Simulation summary

Crystal; Case; Theory; Remark; ΔH_rxn(298 K) [eV]
reaction NbH3Cp2(g) + 2 SiH4(g) → NbSi2(s) + 5 C2H2(g) + 11/2 H2(g); -; CCSD(T) with measured sublimation enthalpies and rev-vdW-DF2's formation energy of the solid; -; 8.07
reaction 2 NiCp2(g) + SiHCl3(g) + 3 H2(g) → Ni2Si(s) + 4 CpH(g) + 3 HCl(g); -; ωB97M(2) with measured sublimation enthalpies and rev-vdW-DF2's formation energy of the solid; the same calculation in ωB97M-V missed its lab check; 0.93
Mo(s) formation from Mo(CH2CHCHCH2)3(g) and 8 O3(g) with 12 CO2(g) and 9 H2(g) as by-products; -; ωB97M-V with measured sublimation enthalpies; this method missed its lab check; -66.95
the reaction Ir(MeCp)(cod)(g) + 28 HCOOH(g) → Ir(s) + 42 CO(g) + 47/2 H2(g) + 14 H2O(g); cod: 1,5-cyclooctadiene; ωB97M-V with measured sublimation enthalpies; this method missed its lab check; 27.10
reaction Rh(MeCp)(chd)(g) → Rh(s) + chd(g) + cyclo[C(CH2)CHCHCHCH](g) + 1/2 H2(g); chd: 1,3-cyclohexadiene; ωB97M(2) with measured sublimation enthalpies; the same calculation in ωB97M-V missed its lab check; 1.64
reaction Ir(acac)(CO)2(g) + Al(C2H5)3(g) → IrAl(s) + CH3C(O)CHCCH2(g) + 3 C2H4(g) + 2 CO(g) + H2(g) + H2O(g); acac: acetylacetonate; ωB97M-V with measured sublimation enthalpies and rev-vdW-DF2's formation energy of the solid; this method missed its lab check; 2.89
the reaction RuCp2(g) + 20 N2O(g) → Ru(s) + 10 CO2(g) + 5 H2(g) + 20 N2(g); -; ωB97M(2) with measured sublimation enthalpies; the same calculation in ωB97M-V missed its lab check; -59.72
reaction 3/2 [RhCl(CO)2]2(g) + 11/6 Si3H8(g) → Rh3Si4(s) + 3/2 SiCl2(g) + 6 CO(g) + 22/3 H2(g); -; ωB97M-V with measured sublimation enthalpies and rev-vdW-DF2's formation energy of the solid; this method missed its lab check; -4.70
reaction ScCp3(g) + 5/2 [AlCl3]2(g) + 8 H2(g) → Al3Sc(s) + 2 AlCp(g) + CpH(g) + 15 HCl(g); -; ωB97M-V with measured sublimation enthalpies and rev-vdW-DF2's formation energy of the solid; this method missed its lab check; 21.69
the reaction 14 Al(CH3)2Cl(g) + TiI4(g) → Al3Ti(s) + 7 Al(CH3)Cl2(g) + 4 AlI(g) + 21 CH3(g); -; ωB97M(2) with measured sublimation enthalpies and rev-vdW-DF2's formation energy of the solid; the same calculation in ωB97M-V missed its lab check; 42.71
the reaction TiCl4(g) + 14/3 Al(CH3)2Cl(g) + 7/2 H2(g) → TiAl(s) + 7/3 Al(CH3)Cl2(g) + 4/3 AlCl3(g) + 7 CH4(g); -; ωB97M-V with measured sublimation enthalpies and rev-vdW-DF2's formation energy of the solid; this method missed its lab check; -4.80
reaction NiCp(NO)(g) + 2 SiH4(g) → NiSi2(s) + 1/3 CpH(g) + 2/3 C2H2(g) + HCN(g) + CO(g) + 13/3 H2(g); -; ωB97M-V with measured sublimation enthalpies and rev-vdW-DF2's formation energy of the solid; this method missed its lab check; -1.84
the reaction Co(tmeda)Cl2(g) + 3 SiH3CH3(g) → CoSi2(s) + tmeda(g) + SiCl2(g) + 3/2 C2H4(g) + 6 H2(g); tmeda: tetramethylethylenediamine; ωB97M(2) with measured sublimation enthalpies and rev-vdW-DF2's formation energy of the solid; the same calculation in ωB97M-V missed its lab check; 2.45
reaction Cu(P(CH3)3)Cp(g) + 9/2 [AlH(CH3)2]2(g) → CuAl2(s) + AlCp(g) + 6 Al(CH3)3(g) + P(CH3)3(g) + 9/2 H2(g); -; ωB97M(2) with measured sublimation enthalpies and rev-vdW-DF2's formation energy of the solid; the same calculation in ωB97M-V missed its lab check; 3.26
reaction 3 Ir(acac)3(g) + 7/2 H2(g) + 5 SiH4(g) → Ir3Si5(s) + 9 CH3CHCH2(g) + 9 CH2CO(g) + 9 H2O(g); acac: acetylacetonate; ωB97M-V with measured sublimation enthalpies and rev-vdW-DF2's formation energy of the solid; this method missed its lab check; 1.81
net ALD reaction TiBr4(g) + 4 SiH3N(CH3)2(g) → TiSi2(s) + 8 H2(g) + 2 SiBr2(g) + 4 CH3NCH2(g); -; CCSD(T) with measured sublimation enthalpies and rev-vdW-DF2's formation energy of the solid; -; 7.55
reaction W(C6H6)2(g) + 5 SiH2Cl2(g) → WSi2(s) + 3 SiCl2(g) + 6 C2H2(g) + 3 H2(g) + 4 HCl(g); -; ωB97M-V with measured sublimation enthalpies and rev-vdW-DF2's formation energy of the solid; this method missed its lab check; 16.47
the reaction Pt(CH3)3Cp(g) + 1/3 Si3H8(g) → PtSi(s) + CpH(g) + 3/2 C2H4(g) + 7/3 H2(g); -; ωB97M(2) with measured sublimation enthalpies and rev-vdW-DF2's formation energy of the solid; the same calculation in ωB97M-V missed its lab check; -1.53
net ALD reaction MoCl5(g) + 13/4 SiH3Cl(g) → MoSi2(s) + 13/4 HCl(g) + 13/4 H2(g) + 5/4 SiCl4(g); -; ωB97M-V with measured sublimation enthalpies and rev-vdW-DF2's formation energy of the solid; this method missed its lab check; -4.38
reaction CoCp2(g) + 47/14 Al(CH3)3(g) → CoAl(s) + 33/14 Al(CH3)2Cp(g) + 25/7 CH4(g); -; ωB97M(2) with measured sublimation enthalpies and rev-vdW-DF2's formation energy of the solid; the same calculation in ωB97M-V missed its lab check; -2.12